First-principles data

1. stibnite antimony trisulfide in Pnma, orthorhombic, nickel substitutional on antimony (5-fold site), 1 in 16: HSE06 (remark: doubtful: it includes the strain energy of another functional's geometry) substitutional energy 0.4 eV
2. ordered In0.5Al0.5As in Amm2, orthorhombic, sulfur substitutional on arsenic (next to 1 As), 1 in 18: N12 (remark: doubtful: it includes the strain energy of another functional's geometry) substitutional energy 0.0 eV
3. Mg2Pt3Si (magnesium platinum silicide) in R-3m, rhombohedral, copper substitutional on magnesium, 1 in 8: PET-OMat-S (machine-learned potential) substitutional energy 1.5 eV
4. Pb3SnSe3Te in Amm2, orthorhombic, gallium substitutional on lead (next to 4 Se and 2 Te), 1 in 12: r2SCAN+SOC (remark: doubtful: it includes the strain energy of another functional's geometry) substitutional energy 0.8 eV
5. titanium aluminum carbide 312 (Ti3AlC2) in P63/mmc, hexagonal, magnesium substitutional on titanium (6-fold site), 1 in 24: r2SCAN+SOC substitutional energy 3.6 eV
6. Ru-Al compound Ru2Al3 in I4/mmm, tetragonal, arsenic substitutional on aluminum (next to 9 Al and 5 Ru), 1 in 27: vdW-DF-cx (remark: doubtful: it includes the strain energy of another functional's geometry) substitutional energy 0.4 eV
7. Rh2Al5 in P63/mmc, Ag substituting for Rh (9-fold site), 1 in 8: r2SCAN substitutional energy 3.7 eV
8. 6R-TaSe2 in R3m, Zr substituting for Ta (site 1 of 2), 1 in 8: rVV10 (remark: doubtful: the cell isn't fully relaxed) substitutional energy -1.5 eV
9. D024 TiPt3, lithium substitutional on platinum (site 2 of 2), 1 in 24: MACE-MPA-0 (machine-learned potential) substitutional energy 0.3 eV
10. Heusler Co2FeSi, palladium substitutional on iron, 1 in 8: SevenNet-0 (machine-learned potential) substitutional energy 1.1 eV
11. tantalum digermanide (TaGe2) in P3212, trigonal, silicon substitutional on germanium, 1 in 18: HSE06 substitutional energy -0.3 eV
12. Ta3Nb2Mo2P7 in P3m1, Zr substituting for Nb (site 2 of 2), 1 in 6: PBEsol substitutional energy -0.2 eV
13. Pd3CuSe6 in R3, Ni substituting for Pd (site 1 of 3), 1 in 12: optB86b-vdW (remark: doubtful: it includes the strain energy of another functional's geometry) substitutional energy 0.0 eV
14. MgZn2S2Te in Imm2, orthorhombic, calcium substitutional on magnesium, 1 in 5: r2SCAN substitutional energy -0.7 eV
15. Hf-Au-In compound HfAu2In in Fm-3m, cubic, cadmium substitutional on indium, 1 in 8: r2SCAN+SOC (remark: doubtful: it includes the strain energy of another functional's geometry) substitutional energy -0.2 eV
16. ordered Sc0.5In0.25Ga0.25N in Pmmm, orthorhombic, carbon substitutional on nitrogen (next to 2 Ga and 4 Sc), 1 in 16: r2SCAN+D3(BJ) substitutional energy 4.1 eV